Simulation summary

rev-vdW-DF2 predicts that Br in place of one Si atom in the top plane of the Si/Ti-terminated C54-TiSi2(131) surface (axes a < b < c, Br relaxes off the site) has a height of Br above the clean surface's top atoms of 1.68 Å, a displacement of Br from the lattice site of 2.27 Å, a distance from Br to the nearest Ti of 2.55 Å, a Bader charge of Br of -0.62 e and a largest displacement of a host atom of 0.13 Å. r²SCAN predicts that hydrogen interstitial near the heterointerface of an amorphous Al2O3 film on amorphous Si3N4 (3.8 Å into the amorphous Si3N4 from interface 2, bonded to 1 N at charge +1, bonded to 1 Si at charge -1) (remark: one site in one model; a metastable level in HSE06; its rebonding leaves an atom further out short of a bond; the H stays a proton, with its electrons on the stack's own atoms; the same calculation in HSE06 missed its lab check) has a transition level above valence band of amorphous Si3N4 (+1/0) of 2.49 eV.